Computed values

Q: What does DFT-r2SCAN give for the (001) surface plane of TmAu<sub>3</sub> intermetallic (space group Pmmn, no. 59) (2 Au termination above TmAu)?
A: The scalar surface stress ½ Tr f (positive if tensile) is 2.1 N/m.

Task: estimate the r2SCAN+U+rVV10 result for the (100) surface plane of cesium iron oxide Cs<sub>5</sub>FeO<sub>4</sub> (space group P2<sub>1</sub>/c, no. 14) (Cs termination above O and Cs) (remark: The ionisation energy lies outside the usual range, so it may be wrong).
Answer: scalar surface stress ½ Tr f (positive if tensile) 0.4 N/m

Task: estimate the DFT-r2SCAN result for the (102) surface plane of magnesium cadmium zinc sulfide MgCdZn<sub>2</sub>S<sub>4</sub> (space group I-42m, no. 121) (MgCdZn<sub>2</sub>S<sub>4</sub> termination above MgCdZn<sub>2</sub>S<sub>4</sub>).
Answer: scalar surface stress ½ Tr f (positive if tensile) 0.1 N/m

Q: What does DFT-r2SCAN give for the (10-11) surface plane of MnPd<sub>5</sub> intermetallic (space group P-62m, no. 189) (a half layer of Mn termination above Pd)?
A: The scalar surface stress ½ Tr f (positive if tensile) is 1.4 N/m.